PBEsol predicts that Fe1 Ni1 Pt1 (100) (C2) (8.5 Å thin film) has a magnetic moment per atom of 1.3 μB/atom.

PBEsol gives the (11-20) surface of UAuSn (P63/mmc) (5.0 Å film) a DOS within ~0.2 eV of E_F of 1.492 states/eV per atom, a spin polarization near the Fermi level of 64.16 % and a maximum local spin moment of 2.431 μB.

HISS gives the (100) surface of In3Ga2As2Sb3 (I-4m2) (6.6 Å film) a theoretical band gap of 0.5 eV.

r²SCAN gives SrAs (Immm) a cell parameter a of 4.655 Å, a lattice parameter b of 6.803 Å and a unit-cell edge length c of 8.279 Å.

PBEsol gives Ag2 Au5 Cu1 (100) (I4/mmm) (4.0 Å thin film) a surface energy γ of 1.3 J m⁻².

PET-OMat-S+D3(BJ) (machine-learned potential) predicts that Si substituting for Bi (next to 3 Bi) in Bi3Te2S (P-3m1) (1 in 18) has a ΔE_sub of 1.0 eV.

r²SCAN+D3(BJ) predicts that a Cl(S) center (next to 3 Ti) in Hf2 S4 Se2 Ti1 (P-3m1) (doped with 25% chlorine) has a total spin magnetic moment of the cell of 1 μB and a maximum local spin moment of 0.859 μB.

r²SCAN gives the (001) surface of Ti2VO6 (Pnnm) (12.4 Å film) a surface energy γ of 1.8 J m⁻².

PBEsol predicts that a neutral V(Sc) center in In3 Ru2 Sc3 (P31m) (simulation box of 24 atoms) has a DOS within ~0.4 eV of E_F of 0.732 states/eV per atom.

PET-OMat-S (machine-learned potential) gives Y3PdZn3Ge2 (P-62m) an incompressibility of 79 GPa.

HSE12s predicts that P1 Pd1 Ti1 (001) (Pnma) (14.6 Å thin film) has a theoretical band gap of 0.0 eV.

HSE06 gives B4 Co2 Ta1 (Immm) a theoretical band gap of 0.0 eV.

r²SCAN+SOC predicts that the (100) surface of Pd3S (Cmcm) (7.3 Å film) has a WF of 4.1 eV.

PET-OMat-S (machine-learned potential) gives Ga3 Ni4 Sc4 Si1 (P2/m) an isotropic aggregate V_S of 3.274 km/s and a θ_D^el of 438.4 K.

r²SCAN+rVV10 gives a Cr(V) center (next to 2 Ru and 6 V) in Ru1 V8 (I4/mmm) (substituted fraction x = 1/24) a DOS within ~0.4 eV of E_F of 1.143 states/eV per atom.

optB86b-vdW gives a Ce(Nb) center in beta-Nb2C (substituted fraction x = 1/18) (remark: doubtful: it includes the strain energy of another functional's geometry) a ΔE_sub of 2.3 eV.

PBEsol predicts that Al3 Ga2 In2 N7 (Cm) has a m_h* (harmonic average over directions) of 0.842 m_0 and an enthalpy of mixing ΔH_mix from the Imm2 end members In4Al3N7 and Ga4Al3N7 of 10.11 meV per atom.

r²SCAN gives Co4 Ga5 Rh1 (110) (P4/mmm) (6.1 Å thin film) (remark: doubtful: the cell isn't fully relaxed) a surface energy γ of 1.6 J m⁻².

HSE06 predicts that a neutral V(La) center in La1 Mg1 Sn1 (P4/nmm) (simulation box of 24 atoms) has a DOS within ~0.4 eV of E_F of 0.504 states/eV per atom.

r²SCAN predicts that Al2 Ir5 Ru3 Ta6 (I4mm) has a DOS within ~0.4 eV of E_F of 0.647 states/eV per atom.

vdW-DF3-opt1 gives HfTiPd4Al2 (P-6m2) (remark: doubtful: it includes the strain energy of another functional's geometry) a formation energy of -0.8 eV per atom.

r²SCAN gives Pt (001) (9.8 Å thin film) a WF of 5.7 eV. In experiments on Pt (Fm-3m), the work function is 5.36 eV (average value).

HSE06 predicts that Rh1 Sn1 Te1 (010) (P21/c) (9.9 Å thin film) has a WF of 4.8 eV.

AM05 gives ordered Cs0.25K0.25Rb0.5CaAs (I4mm) a conduction-band effective mass of 0.22 m_0.

LDA predicts that a neutral Zr(Cu) center in Cu1 P1 Zr4 (P4/mcc) (simulation box of 24 atoms) has a DOS within ~0.4 eV of E_F of 0.889 states/eV per atom.

r²SCAN predicts that Ir2 Sc3 Sn1 (P4/mmm) has a theoretical band gap of 0.0 eV.

LDA predicts that Co1 Sn1 Zn1 (100) (Ama2) (10.3 Å thin film) has a DOS within ~0.2 eV of E_F of 0.709 states/eV per atom.

rMS-RPBEl gives P2 Pa1 (P4/nmm) a DOS within ~0.4 eV of E_F of 0.677 states/eV per atom.

HSE06 predicts that a neutral Co vacancy in Sr2CoWO6 (P21/c) (40-atom cell) has a DOS within ~0.4 eV of E_F of 0.053 states/eV per atom and a spin polarization near the Fermi level of -100 %.

SG4 gives ordered Zr0.5Ti0.5As (P-3m1) a DOS within ~0.2 eV of E_F of 0.365 states/eV per atom.

PET-OMat-S (machine-learned potential) predicts that a neutral V(Al) center (next to 6 Al, 3 Co and 3 Cu) in Al4 Co1 Cu2 (R-3m) (28-site supercell, all Δμ = 0 relative to the elemental phases) has a defect formation energy of 1.7 eV.

HSE06 gives a neutral V(Ga) center in C1 Ga1 Ti3 (Pm-3m) (40-site supercell, all Δμ = 0 relative to the elemental phases) (remark: doubtful: it includes the strain energy of another functional's geometry) a defect formation energy of 4.1 eV.